Compound & System & Theory & Remark & Result \\
\hline
a bilayer of PtSSe (S-Pt-Se from the bottom) on ZrS2 in AbC AbC stacking & sites lettered from the bottom, anions in capitals, strained to a common lattice & optB86b-vdW & not checked against measurements & potential step (top vacuum minus bottom vacuum) 612.4 mV; interlayer shear phonon frequency with the layers treated as rigid 23.4 cm-1; out-of-plane rigid-layer mode frequency 35.4 cm-1 \\
vertically stacked bilayer of SnSSe over ZrSe2 (SnSSe ordered Se-Sn-S from below) in AbC BcA stacking & sites lettered from the bottom, anions in capitals, strained to a common lattice & rev-vdW-DF2 & not checked against measurements & potential step (top vacuum minus bottom vacuum) -420.6 mV; interlayer shear phonon frequency with the layers treated as rigid 12.4 cm-1; out-of-plane rigid-layer mode frequency 30.7 cm-1 \\
monolayer HfSSe on monolayer HfS2, S-Hf-Se from the bottom, in the stacking halfway between AbC AcB and AbC BaC & sites lettered from the bottom, anions in capitals, strained to a common lattice & rev-vdW-DF2 & not checked against measurements & potential step (top vacuum minus bottom vacuum) -0.4 mV \\